Simulation summary

We ran r2SCAN+rVV10 on Ba2PdAu3Sb4 [P-4m2] and found that its interband part of Im ε(ω) at a photon energy of 0.5 eV is 72, its interband part of Im ε(ω) at a photon energy of 0.75 eV is 46, its interband part of Im ε(ω) at a photon energy of 1 eV is 25, its interband part of Im ε(ω) at a photon energy of 1.25 eV is 11, its interband part of Im ε(ω) at a photon energy of 1.5 eV is 9.6 and its interband part of Im ε(ω) at a photon energy of 2 eV is 12.